Within GGA-PBEsol, MgNi$_{4}$Sb (space group F$\bar{4}$3m) is found to have a density of states within about 0.2 eV of the Fermi level of 0.915 states/eV per atom, a shear modulus (Hill average) of 52.57 GPa, a Young's modulus (Hill average) of 141.3 GPa, an elastic constant C11 of 201.1 GPa, an elastic constant C12 of 126.3 GPa and an elastic constant C44 of 66.08 GPa.

Within PET-MAD-S 1.6 (machine-learned potential), ordered Nb$_{0.875}$Ta$_{0.125}$ (space group I4/mmm) is found to have a lowest optical phonon at the zone centre (negative if imaginary) of 85.86 cm⁻¹.

Within MS2, Ag3BiSe4 (space group P-43m) is found to have a computed band gap of 0.0 eV.

Within BEEF-vdW, Hf$_{2}$Ti$_{2}$C$_{3}$ (space group I4/mmm) (on the lattice of Hf2Mo2C3) is found to have a density of states within about 0.2 eV of the Fermi level of 0.452 states/eV per atom.